thermal-mode ALD Ir on Ir(111) (precursor: Ir(CH2CHCH2)3, co-reactant: O2), doses: 10 Pa for 2 s then 100 Pa for 10 s, with 5 s purges by a mean-field microkinetic model on r2SCAN+rVV10//rev-vdW-DF2 (worse than guessing on published processes) (remark: this model missed its lab check; the precursor already loosens a ligand as it lands; the model has no sink for the precursor's carbon, so any that stays limits growth; no sign that the precursor is stable) → highest temperature of the ALD window (scanned from 50 to 400 °C) 300 °C
thermal ALD growth of Mo on the Mo(110) surface by alternating Mo(η6-C6H5Et)2 and O2 pulses, doses: 10 Pa for 2 s then 100 Pa for 10 s, with 5 s purges, PhEt: ethylbenzene by a mean-field microkinetic model on optB88-vdW//rev-vdW-DF2 (worse than guessing on published processes) (remark: this model missed its lab check; the model has no sink for the precursor's carbon, so any that stays limits growth; no sign that the precursor is stable; saturation is unsure, as dense layers rebuild the surface) → highest temperature of the ALD window (scanned from 50 to 400 °C) 400 °C
thermal-mode ALD Rh on Rh(211) (precursor: Rh(CH2CHCH2)3, co-reactant: O3), doses: 10 Pa for 2 s then 100 Pa for 10 s, with 5 s purges by a mean-field microkinetic model on RPBE//rev-vdW-DF2 (worse than guessing on published processes) (remark: this model missed its lab check; every site acts as a step edge in the model; the precursor already loosens a ligand as it lands; the model has no sink for the precursor's carbon, so any that stays limits growth; no sign that the precursor is stable; saturation is unsure, as dense layers rebuild the surface; the window has gaps; near this end, the outcome rests on a by-product's vapour pressure, which is very unsure; near this end, etching may be this functional's error) → highest temperature of the ALD window (scanned from 50 to 400 °C) 375 °C
Ru(CH2CHCHCH2)(PhEt)/purge/H2/purge sequence for thermal Ru ALD on Ru(10-15), doses: 10 Pa for 2 s then 100 Pa for 10 s, with 5 s purges, PhEt: ethylbenzene by a mean-field microkinetic model on RPBE//rev-vdW-DF2 (worse than guessing on published processes) (remark: this model missed its lab check; every site acts as a step edge in the model; the precursor already loosens a ligand as it lands; the model has no sink for the precursor's carbon, so any that stays limits growth; no sign that the precursor is stable) → highest temperature of the ALD window (scanned from 50 to 400 °C) 225 °C
NiSi2 film grown by thermal ALD from sequential Ni(CO)4 and Si3H8 exposures, in that order, on Si-terminated NiSi2(111), doses: 10 Pa for 2 s then 100 Pa for 10 s, with 5 s purges by a mean-field microkinetic model on optB88-vdW//rev-vdW-DF2 (worse than guessing on published processes) (remark: this model missed its lab check; growth from the precursor alone may be false; the model has no sink for the precursor's carbon, so any that stays limits growth; no sign that the precursor is stable) → highest temperature of the ALD window (scanned from 50 to 400 °C) 250 °C
thermal ALD recipe for CoSi2 that doses Co(Me-amd)2, SiH4 and H2 in that order onto the Si-terminated CoSi2(111) substrate, doses: 10 Pa for 2 s then 100 Pa for 10 s then 100 Pa for 10 s, with 5 s purges, Me-amd: N,N'-dimethylacetamidinate by a mean-field microkinetic model on rev-vdW-DF2 (worse than guessing on published processes) (remark: this model missed its lab check; growth from the precursor alone may be false; the precursor already loosens a ligand as it lands; the model has no sink for the precursor's carbon, so any that stays limits growth; no sign that the precursor is stable; rests on which adsorbates are assumed to crowd each other; the precursor may go on decomposing, so the real window may end far lower; the film may be impure; a dose's limit may be the assumed depth at some temperatures) → highest temperature of the ALD window (scanned from 50 to 400 °C) 300 °C
ABC-type thermal ALD of RuSi (A = RuH2(PF3)4, B = SiHCl3, C = H2) on the Ru/Si termination of CsCl-type RuSi(110), doses: 10 Pa for 2 s then 100 Pa for 10 s then 100 Pa for 10 s, with 5 s purges by a mean-field microkinetic model on rev-vdW-DF2 (worse than guessing on published processes) (remark: this model missed its lab check; growth from the precursor alone may be false; some by-products' volatility is assumed; the precursor may go on decomposing, so the real window may end far lower; the film may be impure; the window has gaps; a dose's limit may be the assumed depth at some temperatures; near this end, growth that counts as self-limited may still rise with the dose) → highest temperature of the ALD window (scanned from 50 to 400 °C) 275 °C
thermal ALD of RhSi on Si-terminated MnP-type RhSi(011) (axes b < a < c) from Rh(acac)(CO)2, then SiH4, then H2, doses: 10 Pa for 2 s then 100 Pa for 10 s then 100 Pa for 10 s, with 5 s purges, acac: acetylacetonate by a mean-field microkinetic model on RPBE//rev-vdW-DF2 (worse than guessing on published processes) (remark: this model missed its lab check; growth from the precursor alone may be false; the precursor already loosens a ligand as it lands; the model has no sink for the precursor's carbon, so any that stays limits growth; no sign that the precursor is stable) → highest temperature of the ALD window (scanned from 50 to 400 °C) 400 °C